DFT results

formula; symmetry; system; method; remark; result
hexagonal molybdenum monocarbide (MoC); P6̄m2; F interstitial (Fᵢ), P_F₂ = 1 bar, solid solution only, compounds not considered; RPBE on rescaled r²SCAN geometries; not checked against measurements; "log10 of the equilibrium concentration of dissolved F in atoms per host atom at 100 °C -41.2; log10 of the equilibrium concentration of dissolved F in atoms per host atom at 400 °C -24.7; log10 of the equilibrium concentration of dissolved F in atoms per host atom at 800 °C -17.0"
one Zr atom filling a monovacancy 1.2 Å beneath the Rh(110) surface; -; -; r²SCAN+rVV10 on rescaled rev-vdW-DF2 geometries; the same calculation in rev-vdW-DF2 missed its lab check on pure metals; "Zr-for-Rh substitution energy vs. solid zirconium and rhodium -2.85 eV; energy of segregation from the corresponding site 5.2 Å deep to this site (negative if favorable) -0.52 eV"
3.7 I/nm² adsorbed on the initially bare 4H-SiC (112̄0) surface; -; 1.07 nm² supercell; rev-vdW-DF2//r²SCAN+rVV10; r2SCAN+rVV10 missed its lab check on level shifts; vacuum-level shift ΔE_vac from the unmodified surface, with the slab-interior potential as reference -0.29 eV
breaking of the Ti-O bond by HCl(aq) in titanium silicate modeled as the cluster TiF₃-OSi(OH)₃; -; reactants plus 3 explicit H2O, preformed etchant complex conc. 1 M, incoming group attaches to the metal first; r²SCAN-D4/SMD//B3LYP-D4; "this method missed its lab check; rough, as its top isn't a saddle; the metal has fewer neighbors than in many solids, so may react far more easily than its film; the metal may hold too few waters; ωB97M-V's barriers on metals are below measured ones; forms with a further bridge, which can be much lower, were left out"; "ΔG‡(25 °C, largest rise from reactants or any earlier minimum) 41.5 kJ mol⁻¹; lg(k/s⁻¹) per bond from Eyring theory at 25 °C and c(preassociated etchant) = 1 mol/L 5.5"
amorphous InZnO_x (In/Zn = 1/3); -; "Zn atom (bonded to 4 O; 4.00 Å from the defect) at an O vacancy (charge +2; the missing O was bonded to 2 In and 1 Zn; nearest metals In at 2.4 Å, In at 2.4 Å, Zn at 2.7 Å, Zn at 3.0 Å and Zn at 3.4 Å)"; HSE06 on r²SCAN geometries; "such values missed their lab check; a learned potential made the glass"; ⁶⁷Zn NQCC (C_Q) 22.5 MHz
hydroxylated α-Al₂O₃(0001) slab carrying 15.3 bridging OH groups per square nanometer of surface; -; "O atom (in a molecule with no bond to the surface; bonded to C; accepting 2 H bonds from O) of intact adsorbed butanal, 0.73 nm⁻² coverage"; PBEsol ΔSCF on r²SCAN+rVV10 geometries; "not checked against measurements; less sure, as electrons probably drifted into a level that the hole pulls down"; core-level O 1s binding-energy shift (relative to O bonded to C in gaseous butanal) -1.59 eV
orthorhombic Hf₀.₅Zr₀.₅O₂(100) slab supported on non-crystalline SiO₂; -; "O atom (bonded to 2 Si at 1.69 to 1.70 Å, 1 Hf at 2.52 Å and 1 Zr at 2.79 Å; 2.8 Å from the defect's centre; 0.4 Å into the amorphous SiO2 from the interface) at an O vacancy with added Cl (charge +1; 0.1 Å into the amorphous SiO2 from the interface) in a stack"; PBEsol ΔSCF on HSE06 geometries; "atoms' shifts narrowly missed their lab check; one small model of the interface; the alloy is an ordered stand-in"; "O 1s CLS vs. the same atom with the defect absent -0.17 eV; O 1s core-level shift in the initial-state approximation, with respect to the same atom in the absence of the defect -0.13 eV; final-state contribution to the O 1s core-level shift relative to the same atom without the defect -0.04 eV"
AlH₂(N(CH₃)₂) adsorption on Al-terminated NiAl(100); -; -; r²SCAN+rVV10//rev-vdW-DF2; the same calculation in rev-vdW-DF2 missed its lab check on binding energies; "ΔG_ads (harmonic approximation, 200 °C, 10 Pa) -1.99 eV; ΔG_ads (harmonic approximation, 300 °C, 10 Pa) -1.69 eV; ΔG_ads (harmonic approximation, 400 °C, 10 Pa) -1.40 eV"
reaction [Hf(C₂H₃O₂)₂(OH)₂(H₂O)₂](aq) ⇌ [Hf(C₂H₃O₂)₂(OH)₃(H₂O)]⁻(aq) + H⁺(aq); -; ligand, in any protonation state: acetate; r²SCAN-D4/SMD//B3LYP-D4 with 12 explicit outer waters; "the same calculation in ωB97M-V/SMD missed its lab check; the method's mean absolute error on like measurements is 2.6 log units"; pKa value at 25 °C 4.6
clean Mo(100) surface after uptake of 1.3 H atoms/nm²; -; reaction 1/2 H2(g) → H(surface), 0.79 nm² supercell; rev-vdW-DF2//r²SCAN+rVV10; "r2SCAN+rVV10 missed its lab check; r2SCAN+rVV10's magnetism here may be an artefact"; mean ΔE_rxn from zero up to this coverage -0.72 eV
amorphous InGaO_x (In/Ga = 1/2); -; "In atom (bonded to 5 O; 3.19 Å from the defect) at interstitial H (charge +1; as a hydroxyl; nearest metals Ga at 2.5 Å, In at 2.6 Å, Ga at 2.7 Å, Ga at 2.8 Å and In at 3.2 Å)"; HSE06 on r²SCAN geometries; "such values missed their lab check, which had only other elements; a learned potential made the glass"; quadrupole coupling constant C_Q of ¹¹⁵In 221 MHz
h-boron nitride; P6₃/mmc; N–N complex (NB–NB), at the measured lattice, charge -1, spin 1/2, about C1 symmetry, nucleus: B with 3 N at 1.43 to 1.45 Å, 2.43 Å from the atom with the most spin; HSE06; a lower, rearranged state exists; "e²qQ/h for ¹¹B 3.57 MHz; EFG asymmetry (Vxx − Vyy)/Vzz 0.05; spin density integrated over the atom's Voronoi cell 0.012 electrons; PAW-sphere s spin population of the atom 0.003 electrons; p-projected spin magnetization within the atom's PAW sphere 0.008 electrons"